WTiC2 (space group Pmm2), neutral Ti-on-W antisite, 32-atom cell, from the pure elements | optB88-vdW (remark: doubtful: it includes the strain energy of another functional's geometry) | formation energy -0.47 eV
Mn2CoAl3 (space group P4/mmm), neutral Co-on-Mn antisite (CoMn), supercell size: 24 atoms, reference: pure elements | vdW-DF2 (remark: doubtful: it includes the strain energy of another functional's geometry) | formation energy -0.06 eV
Ga2STe2 (space group Imm2), neutral S interstitial, 35-atom cell, from the pure elements | mBEEF (remark: doubtful: it includes the strain energy of another functional's geometry) | formation energy 1.30 eV
PtAu2Cu3 (space group C2/m), neutral interstitial O (O_i), supercell size: 36 atoms, reference: pure elements | r²SCAN | formation energy 0.84 eV
Ti2MoNi9 (space group P4/mmm), neutral vacancy on the Ni sublattice (VNi) (site 1 of 4), supercell size: 48 atoms, reference: pure elements | HSE (remark: doubtful: it includes the strain energy of another functional's geometry) | formation energy 1.15 eV
rock-salt ZrN (space group Fm-3m), neutral interstitial H (H_i), 32-atom supercell, N-rich conditions | GGA-PBEsol | formation energy 1.34 eV
Ti5Mo3C2N2 (space group C2), neutral vacancy on the Mo sublattice (VMo) (next to 1 C and 2 N), supercell size: 36 atoms, reference: pure elements | DFT-LDA (remark: doubtful: it includes the strain energy of another functional's geometry) | formation energy 3.10 eV
YRuPdSi2 (space group I-4m2), neutral Y-on-Ru antisite (YRu), supercell size: 25 atoms, reference: pure elements | TM (remark: doubtful: it includes the strain energy of another functional's geometry) | formation energy 1.58 eV
Sr3VSi2O8 (space group P-3m1), neutral vacancy on the Sr sublattice (v_Sr) (23-fold site), supercell size: 42 atoms, reference: pure elements | MS0 (remark: doubtful: it includes the strain energy of another functional's geometry) | formation energy 2.84 eV
AgHgPS4 (space group Pc), neutral vacancy on the P sublattice (VP), supercell size: 28 atoms, reference: pure elements | r²SCAN (remark: doubtful: it includes the strain energy of another functional's geometry) | formation energy 3.61 eV
GeAl2O4 (space group Ama2), neutral interstitial Ge (Ge_i), supercell size: 42 atoms, reference: pure elements | DFT-LDA (remark: doubtful: it includes the strain energy of another functional's geometry) | formation energy 3.47 eV
TiPd6Bi (space group P4/mmm), neutral vacancy on the Pd sublattice (VPd) (next to 8 Pd and 4 Ti), supercell size: 32 atoms, reference: pure elements | HSE (remark: doubtful: it includes the strain energy of another functional's geometry) | formation energy 2.00 eV
SnGe5 (space group P3m1), neutral vacancy on the Ge sublattice (VGe) (site 2 of 10), 48-atom supercell, Sn-rich conditions | TPSS (remark: doubtful: it includes the strain energy of another functional's geometry) | formation energy 1.96 eV
PtGaGe (space group F-43m), neutral vacancy on the Ga sublattice (VGa), supercell size: 24 atoms, reference: pure elements | GGA-PBEsol (remark: doubtful) | formation energy 1.72 eV
Ir2AuTe4 (space group Fd-3m), neutral vacancy on the Ir sublattice (VIr), supercell size: 56 atoms, reference: pure elements | GGA-PBEsol | formation energy 1.54 eV
Pd12Ag3Ge (space group P4/mmm), neutral Ge-on-Ag antisite (GeAg) (site 2 of 2), supercell size: 32 atoms, reference: pure elements | rev-vdW-DF2 (remark: doubtful: it includes the strain energy of another functional's geometry) | formation energy -1.43 eV